SevenNet-0 (machine-learned potential) gives a neutral Sb-site vacancy in MgNi9Sb2 (P4/mmm, tetragonal) (relative to the pure elements, supercell of 48 atoms) an E_form of 2.52 eV.

DFT (PBEsol) gives the (110) surface of Mn5Si (P4/mmm, tetragonal) (5.8-Å-thick slab) (remark: doubtful) a total magnetic moment per atom of 0.74 Bohr magnetons per atom.

DFT (PBEsol) gives the (10-10) surface of Hf3Ti3Ge2Si (P-62m, hexagonal) (12.1-Å-thick slab) a vacuum work function of 3.84 eV.

DFT-LDA gives a neutral Ta vacancy in Ta2Nb5 (I4/mmm) (35-atom cell) a DOS within ~0.4 eV of E_F of 1.352 states/eV per atom.

EV93 predicts that Ir substituting for Ti in rutile TiO2 (P42/mnm) (1 in 8) has a net spin magnetization integrated over the cell of 0.987 μ_B and a maximum spin magnetic moment on a single atom of 0.607 μ_B.

optB88-vdW gives a substitutional Y impurity at the Sr site (site 1 of 2) in Ba7Sr4Ca (P-3m1, trigonal) (1/16 substitution) (remark: doubtful) a net spin magnetization integrated over the cell of 0.000 μ_B and a maximum spin magnetic moment on a single atom of 0.000 μ_B.

HSE06 hybrid DFT gives MgZrPd2 (Fm-3m) a DOS within ~0.2 eV of E_F of 0.526 states/eV per atom and a Fermi velocity averaged over the Fermi surface of 6.281 10⁵ m/s.

r2SCAN meta-GGA gives the (100) surface of Ga3NAsSb (Imm2, orthorhombic) (3.7-Å-thick slab) a mean nearest-neighbour distance of 2.179 Å, a film thickness t from the outermost nuclear positions of 4.000 Å and a smallest interatomic separation of 1.842 Å.